formula & space group & case & theory & remark & result \\
\hline
BaSrMgAsP & Cmc21 & holes & r2SCAN + SOC & - & Seebeck coefficient (1e+18 cm⁻³ doping, 900 K) 664 uV/K; Seebeck coefficient (1e+19 cm⁻³ doping, 900 K) 472 uV/K; Seebeck coefficient (1e+20 cm⁻³ doping, 900 K) 280 uV/K; Seebeck coefficient (1e+21 cm⁻³ doping, 900 K) 116 uV/K \\
sodium tellurite & P2_1/c, no. 14 & mobile holes (h⁺) & HSE06 + SOC & - & Seebeck coefficient (1e+18 cm⁻³ doping, 900 K) 687 uV/K; Seebeck coefficient (1e+19 cm⁻³ doping, 900 K) 489 uV/K; Seebeck coefficient (1e+20 cm⁻³ doping, 900 K) 293 uV/K; Seebeck coefficient (1e+21 cm⁻³ doping, 900 K) 114 uV/K \\
lead sulfide & Cmcm, no. 63 & n-type conduction & r2SCAN + SOC & The undoped crystal's own electrons and holes change the coefficient by 10 μV/K or more up to 10¹⁸ per cm³ at 900 K, and the second set's often at heavier doping and lower temperature too. Those values hang on the gap, and on giving electrons and holes the same relaxation time. r2SCAN usually makes a gap too narrow. HSE06 gives these bands a gap of 1.29 eV & Seebeck coefficient (1e+18 cm⁻³ doping, 900 K) -654 uV/K; Seebeck coefficient (1e+19 cm⁻³ doping, 900 K) -490 uV/K; Seebeck coefficient (1e+20 cm⁻³ doping, 900 K) -295 uV/K; Seebeck coefficient (1e+21 cm⁻³ doping, 900 K) -121 uV/K \\
CdZn7Se8 & F-43m, no. 216 & n-type conduction & r2SCAN + SOC & - & Seebeck coefficient (1e+18 cm⁻³ doping, 900 K) -375 uV/K; Seebeck coefficient (1e+19 cm⁻³ doping, 900 K) -190 uV/K; Seebeck coefficient (1e+20 cm⁻³ doping, 900 K) -65 uV/K \\
zircon-type scandium arsenate & I4_1/amd, no. 141 & mobile holes (h⁺) & HSE06 + SOC & - & Seebeck coefficient (1e+18 cm⁻³ doping, 900 K) 860 uV/K; Seebeck coefficient (1e+19 cm⁻³ doping, 900 K) 661 uV/K; Seebeck coefficient (1e+20 cm⁻³ doping, 900 K) 463 uV/K; Seebeck coefficient (1e+21 cm⁻³ doping, 900 K) 269 uV/K \\
PrCuPb & P6_3/mmc, no. 194 & mobile holes (h⁺) & HSE06 & - & Seebeck coefficient (1e+18 cm⁻³ doping, 900 K) -18 uV/K; Seebeck coefficient (1e+19 cm⁻³ doping, 900 K) -18 uV/K; Seebeck coefficient (1e+20 cm⁻³ doping, 900 K) -17 uV/K; Seebeck coefficient (1e+21 cm⁻³ doping, 900 K) -12 uV/K \\
barium metavanadate & C2/m, no. 12 & mobile holes (h⁺) & HSE06 + SOC & The holes are so heavy that they may hop rather than move in bands, which the calculation assumes & Seebeck coefficient (1e+18 cm⁻³ doping, 900 K) 892 uV/K; Seebeck coefficient (1e+19 cm⁻³ doping, 900 K) 694 uV/K; Seebeck coefficient (1e+20 cm⁻³ doping, 900 K) 496 uV/K; Seebeck coefficient (1e+21 cm⁻³ doping, 900 K) 297 uV/K \\
NaNiIO6 & P312, no. 149 & mobile holes (h⁺) & r2SCAN + SOC & The holes are so heavy that they may hop rather than move in bands, which the calculation assumes & Seebeck coefficient (1e+18 cm⁻³ doping, 900 K) 864 uV/K; Seebeck coefficient (1e+19 cm⁻³ doping, 900 K) 671 uV/K; Seebeck coefficient (1e+20 cm⁻³ doping, 900 K) 473 uV/K; Seebeck coefficient (1e+21 cm⁻³ doping, 900 K) 276 uV/K \\